DFT results

(100)-oriented CuLuAs₂ surface [P4/nmm, no. 129], 5.7-Å-thick slab | HSE03 | work function Φ: 4.64 eV
(101)-oriented Zn₄Au₅Ge surface [P4/mmm, no. 123], 6.3-Å-thick slab | r²SCAN | work function Φ: 4.61 eV
AuZn4Ga [P4/mmm], (110) surface, 4.8 Å film | HSE (remark: doubtful) | work function Φ: 4.43 eV
(100)-oriented ZnCa₃ surface [Pnma, no. 62], 3.9-Å-thick slab | GGA-PBEsol | work function Φ: 2.46 eV
(010)-oriented Zn₂Ir₃Y₃Mg surface [Amm2, no. 38], 18.3-Å-thick slab | r²SCAN+SOC | work function Φ: 2.90 eV
LaYNi4Sn2 [P-6m2], (11-20) surface, 4.3 Å film | HSE | work function Φ: 3.17 eV
Y2InP [R-3m], (11-20) surface, 5.8 Å film | r²SCAN+SOC | work function Φ: 3.17 eV
(101̄0)-oriented Al₇Zn₂ surface [P3̄1m, no. 162], 12.7-Å-thick slab | HISS | work function Φ: 4.16 eV
(010)-oriented BiRhSr surface [P2₁/m, no. 11], 9.0-Å-thick slab | r²SCAN | work function Φ: 3.91 eV
Mo₂S₂SeTe, As on the S site (As(S)) (site 2 of 2) in a sheet, As doping level: 25% | rev-vdW-DF2 (remark: doubtful) | work function Φ: 5.28 eV
ReCsCl₆, film with its surfaces parallel to the (112̄0) planes, thickness t ≈ 14 Å (ordered-cell indices), Br substitution at the outermost Cl sites | r²SCAN | work function Φ: 6.42 eV
AlGaGe, film with its surfaces parallel to the (110) planes, ≈11-Å-thick layer, indices in the ordered crystal's lattice basis | HSE | work function Φ: 4.35 eV